Calculated properties

crystal, space group, case, theory, remark, result
gas-phase reaction ZrCl3(NMe2) → ZrCl3 + NMe2, -, -, CCSD(T)//PBE0-D3(BJ), not checked against measurements, BDE at 298 K 383.4 kJ/mol
amorphous In-Ga-Zn-O (In:Ga:Zn = 2:2:1), -, "Zn atom (bonded to 4 O at 1.90 to 2.18 Å), quenched structure 5, no defects", HSE06 on r²SCAN geometries, such values missed their lab check; a learned potential made the glass, electric quadrupole interaction constant C_Q(⁶⁷Zn) -20.6 MHz
amorphous InGaZnO4 of low density (4.75 g/cm³), -, "O atom (bonded to 1 In, 1 Ga and 1 Zn; 2.72 Å from the defect) at an O vacancy (charge +2; the missing O was bonded to 1 In and 2 Ga; nearest metals In at 2.5 Å, Ga at 2.6 Å, Ga at 2.8 Å, Zn at 3.3 Å and Zn at 3.3 Å)", HSE06 on r²SCAN geometries, such values missed their lab check; a learned potential made the glass, electric quadrupole coupling constant C_Q of the O-17 nucleus 5.61 MHz
zb-GaN:Sc with Sc on 25% of cation sites, -, "0 GPa, Ga36Sc12N48 quasirandom supercell, single configuration", HSE06 on r²SCAN+rVV10 geometries, not checked against measurements, "VBO vs. wurtzite phase, anion-site alignment -0.07 eV; lowest unoccupied level relative to that of the wurtzite phase, aligned at the anions 0.03 eV"
the aqueous cleavage of the Si-N bond of Si(NH2)2(OH)-NHSiH3 (a cluster model of silicon nitride) by H2SO4, -, "3 further explicit waters, etchant at 1 mol/L, its parts already together, associative path", r²SCAN-D4/SMD//B3LYP-D4, "this method missed its lab check; in ωB97M-V/SMD it lies below a neighboring minimum, so is no barrier from that side", free energy of the H-transfer transition state TS4 relative to the isolated reactants at 25 °C -82.3 kJ/mol
H:Si0.5Ge0.5(100)-(2×1) with both atoms of every dimer singly H-terminated, -, "F atom (bonded to Si of the surface; one of 2 alike) of reacted SF6 (split into F4S (with no bond to the surface) and 2 × F (on Si)), θ = 0.82 nm⁻²", PBEsol ΔSCF on r²SCAN+rVV10 geometries, "its lab check passed, but had no case like this; one random arrangement of the alloy; other products may be lower", "F 1s core ionization energy (relative to the vacuum level of the surface with no adsorbate, calibrated using one experimental peak) 690.49 eV"
an O vacancy near the interface of amorphous Al2O3 on amorphous InGaZn4O7, -, "0.2 Å into the amorphous InGaZn4O7 from interface 2, at a site bonded to 1 Al + 1 In + 1 Zn", DFT-HSE06, one site in one model, net spin magnetic moment in charge state +2 0.00 Bohr magnetons; shortest Zn-In internuclear distance across the vacancy with the defect in charge state +2 3.83 Å
adsorbed MoO(NH) on β-phase Mo2N(001) with a mixed Mo–N termination, -, -, rev-vdW-DF2, -, total net Bader charge summed over the adsorbate atoms -0.88 e; ΔΦ (after minus before adsorption) at one adsorbate per 1.08 nm² 0.09 eV; highest harmonic wavenumber of the adsorbate 3427 cm-1
bulk SiGe (F-43m) in which 0.926% of the germanium sites are occupied by phosphorus (impurity density 2.2×10²⁰ cm⁻³), -, "ordered-alloy model without spin-orbit coupling, periodic arrangement of neutral dopant atoms, undoped bulk r2SCAN cell dimensions", DFT-r2SCAN, the same calculation in HSE06 missed its lab check, "optical mass for the same number of electrons added to the frozen bands of the undoped host 0.315 m_0; unscreened plasma frequency ħω_p (rigid-band model of the undoped host, same electron density) 0.974 eV"
the reaction SiH2CH3* → SiHCH3* + H* on Sc/Si-terminated ScSi(010) (axes c < a < b), -, -, optB88-vdW//rev-vdW-DF2, the same calculation in rev-vdW-DF2 missed its lab check; the program warned about an electronic state, reaction barrier measured from the adsorbed reactant 0.37 eV
Al3Ti, #139, "dissolved Ru, chemical potentials bounded by the elemental phases or spontaneous vacancy formation, competing compounds not considered", DFT-r2SCAN, this method missed its lab check; this route is in doubt, "activation energy for Al-vacancy-mediated diffusion at equilibrium under Ti-rich conditions, referenced to the most stable site 2.83 eV; equilibrium activation energy for diffusion by the Al vacancy mechanism, relative to its most stable site (Al-rich limit) 5.44 eV"
wurtzite GaN with Mg on 4.17% of the cation sites and Si on 4.17% of the cation sites, -, "stress-free, one quasi-random Ga44Mg2Si2N48 cell, lowest unconstrained path found for polarization reversal in 48 formula units", r²SCAN+rVV10, -, volume per cation site at the transition state 23.06 Å^3; transition-state c/a ratio 1.645; calculated energy band gap (at the transition state) 2.14 eV
clean Co(0001), -, "reaction [C6H5N]H* + CoCp2 → [C6H5N]Co(C5H5)* + CpH (CoCp2 = bis(cyclopentadienyl)cobalt) at a full inhibitor layer of aniline (bound by aniline → C6H6N* + ½ H2; 2.0 per nm²), less one molecule per cell,, 1.47 nm² supercell, gas pressure 10 Pa", transition-state theory on r²SCAN+rVV10, "not checked against measurements; a structure isn't fully relaxed; from a constrained structure, not a true saddle; the final products' energy is unknown; with estimated vibrations", "log10 of the net rate per site in s⁻¹ at 150 °C, ignoring competing reactions -24.5; log10 of the net rate per site in s⁻¹ at 250 °C, ignoring competing reactions -20.1; log10 of the net rate per site in s⁻¹ at 350 °C, ignoring competing reactions -17.1"
Ge(110) surface with its remaining dangling bonds terminated by H, -, "reaction GeCl4(g) → GeCl3* + Cl* (dissociative adsorption) at two bonded surface atoms (bare Ge and bare Ge), lateral cell area of 1.36 nm²", r²SCAN+rVV10, -, "TS distance between the two Ge atoms that become bonded 3.36 Å; d(Cl–Ge) at the TS (bond formed) 2.61 Å; R(Ge-Cl) in the transition-state geometry, bond broken 2.26 Å; lower bound on the size of the imaginary frequency along the reaction coordinate at the TS 97 cm-1"
amorphous In-Ga-Zn-O (In:Ga:Zn = 1:3:2), -, "O atom (bonded to 1 Ga and 2 Zn; 3.24 Å from the defect) at interstitial H (charge -1; as a hydroxyl; nearest metals Ga at 2.4 Å, In at 2.7 Å, In at 2.8 Å, Ga at 3.1 Å and Zn at 3.4 Å)", DFT-r2SCAN, "such values missed their lab check; a learned potential made the glass; metals trap two of the electrons, and in HSE06 such forms are almost never as stable as charge +1", electric quadrupole coupling constant C_Q of the O-17 nucleus 4.81 MHz; EFG asymmetry parameter η 0.64
Ru/Ta(110) (single adatom), -, prior to any reaction with the substrate, r²SCAN+rVV10, this method missed its lab check, adsorption energy relative to the isolated gas-phase atom (positive = exothermic) 6.91 eV